Calculated properties

Within PBEsol+D3(BJ), ordered TlGaSe1.5Te0.5 in P3m1 is found to have an average DOS within approximately ±0.4 eV of the Fermi level of 0.096 states/eV per atom.
PtNi3 in R-3m (no spin) was studied in DFT-PBEsol (remark: doubtful), where its average DOS within approximately ±0.4 eV of the Fermi level equals 1.996 states/eV per atom.
Within DFT-PBEsol, Si8C5Ge3 in Cm (+2.4% uniaxial strain along [001], other dimensions held) is found to have an average DOS within approximately ±0.4 eV of the Fermi level of 0.149 states/eV per atom, a strain energy of 6.236 meV/atom and a uniaxial stress (+ tensile, − compressive) of 6.171 GPa.
Within DFT-PBE, BaSr2Ru3O9 in P4/mmm (-3% uniaxial strain along [100]) is found to have an average DOS within approximately ±0.4 eV of the Fermi level of 0.575 states/eV per atom, a near-EF spin polarization of -2.44 % and a largest atomic spin magnetic moment of 1.368 μB.
TaW2ReS8 in P2/m was studied in DFT (LDA), where its average DOS within approximately ±0.4 eV of the Fermi level equals 0.515 states/eV per atom.
PbSi2C2Sn in P3m1 (same cell size and shape as GeSi2C2Sn) was studied in DFT-r2SCAN, where its average DOS within approximately ±0.4 eV of the Fermi level equals 0.271 states/eV per atom.
Within SCAN, Nb3WO8 in Immm (-1.5% uniaxial strain along [010]) is found to have an average DOS within approximately ±0.4 eV of the Fermi level of 0.412 states/eV per atom, a strain energy of 4.989 meV/atom and a uniaxial stress (+ tensile, − compressive) of -8.337 GPa.
PbSi5C3Ge3 in P3m1 was studied in revTPSS, where its average DOS within approximately ±0.4 eV of the Fermi level equals 0.130 states/eV per atom.
AuCu9In2 in P3m1 was studied in DFT-PBE, where its average DOS within approximately ±0.4 eV of the Fermi level equals 0.346 states/eV per atom.
WRuIr2O8 in Cmmm (-2% biaxial strain in the (100) plane) was studied in DFT-PBE, where its average DOS within approximately ±0.4 eV of the Fermi level equals 0.397 states/eV per atom, its strain energy equals 17.95 meV/atom and its average of the two in-plane principal stresses (tension taken as positive) equals -12.94 GPa.
Within GFN1-xTB (tight binding), ordered NbW0.5Mo0.5S4 in Pmm2 (+3% (010) biaxial strain, out-of-plane dimension fixed) (remark: doubtful: it relaxed to a cell whose proportions differ from the given one's by over 8%) is found to have an average DOS within approximately ±0.4 eV of the Fermi level of 0.521 states/eV per atom, a strain energy of 17.34 meV/atom and an average of the two in-plane principal stresses (tension taken as positive) of 5.050 GPa.
Within DFT-PBE, Li3CuNi3O8 in R-3m (remark: doubtful) is found to have an average DOS within approximately ±0.4 eV of the Fermi level of 0.408 states/eV per atom, a near-EF spin polarization of 66.43 % and a largest atomic spin magnetic moment of 0.800 μB.
Within DFT-PBE, CoIrNi2Si8 in R-3m is found to have an average DOS within approximately ±0.4 eV of the Fermi level of 0.209 states/eV per atom.
Si2CGe in P3m1 (+2.25% uniaxial strain along [1-100]) was studied in rev-vdW-DF2, where its average DOS within approximately ±0.4 eV of the Fermi level equals 0.215 states/eV per atom.
Within DFT-r2SCAN, MnCoNi2 in Pmmm (-1% uniaxial strain along [001]) is found to have an average DOS within approximately ±0.4 eV of the Fermi level of 0.891 states/eV per atom and a largest atomic spin magnetic moment of 3.344 μB.
W3MoGe2Si6 in C2/m was studied in DFT-PBE, where its average DOS within approximately ±0.4 eV of the Fermi level equals 0.168 states/eV per atom.
TiRuO4 in P2_1/c (+3% (010) biaxial strain, out-of-plane dimension fixed) was studied in DFT (LDA), where its average DOS within approximately ±0.4 eV of the Fermi level equals 0.710 states/eV per atom and its largest atomic spin magnetic moment equals 0.005 μB.
Within DFT-PBEsol, ReFeNi2 in Pmmm (remark: not the ground state) is found to have an average DOS within approximately ±0.4 eV of the Fermi level of 1.131 states/eV per atom and a largest atomic spin magnetic moment of 2.181 μB.
Within DFT-PBEsol, antiperovskite Fe3GaC (magnetic moments reversed on every other (111) plane) is found to have an average DOS within approximately ±0.4 eV of the Fermi level of 0.962 states/eV per atom and a largest atomic spin magnetic moment of 1.541 μB.
Within DFT-PBE, HfVSe4 in P-3m1 is found to have an average DOS within approximately ±0.4 eV of the Fermi level of 0.447 states/eV per atom, a near-EF spin polarization of 63.34 % and a largest atomic spin magnetic moment of 1.562 μB.
Within DFT-PBE, ordered MnTe0.5Se0.5 in P3m1 (FM state) (remark: doubtful) is found to have an average DOS within approximately ±0.4 eV of the Fermi level of 0.425 states/eV per atom and a near-EF spin polarization of -35.41 %.
Within DFT (LDA), YFe3 in R-3m ([0001] axis strained uniaxially by +1.5%) is found to have an average DOS within approximately ±0.4 eV of the Fermi level of 1.174 states/eV per atom and a near-EF spin polarization of -25.38 %.
Within DFT (LDA), PdIrSi2 in Pmm2 is found to have an average DOS within approximately ±0.4 eV of the Fermi level of 0.296 states/eV per atom.
ZrTa5C6 in P2/m (-1% biaxial strain in the (001) plane) was studied in WC, where its average DOS within approximately ±0.4 eV of the Fermi level equals 0.307 states/eV per atom.
Ba2LaCu3O7 in Pmmm was studied in DFT (LDA), where its average DOS within approximately ±0.4 eV of the Fermi level equals 0.457 states/eV per atom.
ReWS4 in P-3m1 (on the lattice of TaWS4) was studied in PBE+D3(BJ), where its average DOS within approximately ±0.4 eV of the Fermi level equals 0.452 states/eV per atom, its near-EF spin polarization equals 15.27 % and its largest atomic spin magnetic moment equals 0.341 μB.
Within DFT-PBEsol, Ti5NbN6 in C2/m (+3% (001) biaxial strain, out-of-plane dimension fixed) is found to have an average DOS within approximately ±0.4 eV of the Fermi level of 0.451 states/eV per atom, a strain energy of 36.62 meV/atom and an average of the two in-plane principal stresses (tension taken as positive) of 19.01 GPa.
AsVSe2Te2 in P2/m was studied in PBE+D3(BJ), where its average DOS within approximately ±0.4 eV of the Fermi level equals 0.464 states/eV per atom and its largest atomic spin magnetic moment equals 1.040 μB.
LiHgC12 in P6/mmm was studied in RPBE (remark: doubtful: it relaxed to a cell whose proportions differ from the given one's by over 8%), where its average DOS within approximately ±0.4 eV of the Fermi level equals 0.135 states/eV per atom.
ordered Sn1.5Si1.5Ge2C in Pmm2 (+2% (100) biaxial strain, out-of-plane dimension fixed) was studied in DFT-PBEsol, where its average DOS within approximately ±0.4 eV of the Fermi level equals 0.177 states/eV per atom, its strain energy equals 8.684 meV/atom and its average of the two in-plane principal stresses (tension taken as positive) equals 3.508 GPa.
ordered Ta0.5Nb0.5C in Fd-3m was studied in DFT (LDA), where its average DOS within approximately ±0.4 eV of the Fermi level equals 0.331 states/eV per atom and its configurational energy (P4/mmm ordering taken as zero) equals -0.949 meV/atom.
Within DFT-PBEsol, Li8VO6 in R-3 (2.5 GPa) is found to have an average DOS within approximately ±0.4 eV of the Fermi level of 0.260 states/eV per atom, a near-EF spin polarization of 99.02 % and a largest atomic spin magnetic moment of 0.954 μB.